Calculated properties

According to HSE06 hybrid DFT, a sulfur atom occupying an oxygen lattice site in magnesium monoxide (charge +1, spin 1/2, about D2h symmetry, nucleus: O with 6 Mg at 2.11 to 2.18 Å, 2.92 Å from the atom with the most spin, mean of 2 alike) has a ¹⁷O isotropic hyperfine coupling constant of -20.2 MHz, an electron–nuclear dipolar coupling constant T for ¹⁷O (A∥ = A_iso + 2T) of -22.9 MHz, an e²qQ/h for ¹⁷O of -2.40 MHz, an EFG asymmetry parameter η of 0.42, a local spin population from Voronoi analysis of 0.139 electrons and a PAW-sphere s spin population of the atom of 0.004 electrons.